DFT results

short-circuited W(110)/Hf$_{0.5}$Zr$_{0.5}$O$_{2}$(001)/W(110) capacitor with a polar Pca2_1 film, 8 cation planes thick, ordered alloy, bcc W strained to fit the film, abrupt single-domain model, polarization counted from cubic fluorite, with 1/2 O added and 1/2 H added for each outermost cation at its top interface, polarized away from the top interface by PBEsol on r²SCAN+rVV10 geometries (remark: the same calculation in HSE06 missed its lab check) => electron SBH at the interface on the tail side of the polarization vector 1.40 eV, electron barrier height for polarization directed toward the interface 1.60 eV, hole Schottky barrier height with polarization pointing away from the interface 2.63 eV, E$_{F}$ − E$_{V}$ at the interface that the polarisation points towards 2.44 eV
MFM capacitor at 0 V (ferroelectric: tetragonal P4mm PbTiO$_{3}$ (001), both electrodes: Pt (001)), 13 cation planes thick, ending in TiO2, fcc Pt strained to fit the film, abrupt single-domain model by LDA on r²SCAN+rVV10 geometries (remark: the same calculation in HSE06 missed its lab check; a band edge is near the Fermi level in r2SCAN+rVV10, so carriers may spill into the film) => electron SBH at the interface on the tail side of the polarization vector 0.58 eV, electron barrier height for polarization directed toward the interface 0.06 eV, hole Schottky barrier height with polarization pointing away from the interface 1.04 eV, E$_{F}$ − E$_{V}$ at the interface that the polarisation points towards 1.56 eV
short-circuited Ru(0001)/Hf$_{0.5}$Zr$_{0.5}$O$_{2}$(111)/Ru(0001) capacitor with a polar Pca2_1 film, 6 cation planes thick, ordered alloy, hcp Ru strained to fit the film, abrupt single-domain model, polarization counted from cubic fluorite, with 1/2 O added and 1/2 H added for each outermost cation at its top interface, polarized away from the top interface by PBEsol on r²SCAN+rVV10 geometries (remark: the same calculation in HSE06 missed its lab check) => electron SBH at the interface on the tail side of the polarization vector 2.01 eV, electron barrier height for polarization directed toward the interface 1.80 eV, hole Schottky barrier height with polarization pointing away from the interface 2.01 eV, E$_{F}$ − E$_{V}$ at the interface that the polarisation points towards 2.23 eV
MFM capacitor at 0 V (ferroelectric: tetragonal P4mm BaTiO$_{3}$ (001), both electrodes: Pt (001)), 17 cation planes thick, ending in BaO, at -2% biaxial strain, fcc Pt strained to fit the film, abrupt single-domain model by TASK on r²SCAN+rVV10 geometries (remark: the same calculation in HSE06 missed its lab check) => electron SBH at the interface on the tail side of the polarization vector 0.58 eV, electron barrier height for polarization directed toward the interface 1.07 eV, hole Schottky barrier height with polarization pointing away from the interface 2.11 eV, E$_{F}$ − E$_{V}$ at the interface that the polarisation points towards 1.62 eV